DFT results

| compound | system | theory | remark | Rice-Wang change in the work of separation per antisite atom (negative if embrittling) (antisite atom on the Al3Sc fracture surface) [eV] |
|---|---|---|---|---|
| Al substituting for Sc at the coincidence interface of Al3Sc(111) with N-terminated WC-type TaN(0001) | one antisite atom per 0.87 nm², matched at 1:4 surface cells, rotated by 0°, TaN strained by -1.6% and -1.6% | DFT (PBEsol) | the same calculation in r2SCAN missed its lab check; an idealized interface, with no sites tried inside the TaN; the conductor would break within itself first; the fracture surfaces are metastable | 0.06 |